First-principles data

PBEsol ΔSCF on r²SCAN+rVV10 geometries run on clean W(110), surface W atom (bonded to 10 W, and to N and Hf of the adsorbate; 0.1 Å above the adsorbate-free surface's top heavy atom) beside the adsorbed product of the step Hf(NMe2)4 → Hf(NMe2)3* + NMe2*, coverage 0.88 per nm² (remark: its lab check passed, but had no case like this; the product may have lower forms) finished: Fermi-referenced W 4f7/2 XPS binding energy calibrated to a single measured peak = 31.33 eV, ΔBE(W 4f7/2) vs. the substrate peak = -0.06 eV